DFT results

Formula  System  Functional  Remark  Thermochemical onset at 0 K [eV]
gas-phase dissociative electron attachment e⁻ + TaCl4(dmp) → TaCl3(dmp)⁻ + Cl  dmp: 3-dimethylaminopropyl  B2GP-PLYP-D3(BJ)//ωB97X-D3(BJ)  not checked against measurements  2.92
gas-phase dissociative ionization e⁻ + GaMe2(NMe3) → GaMe2 + NMe3⁺ + 2 e⁻  -  ωB97M-V//ωB97X-D3(BJ)  not checked against measurements  8.45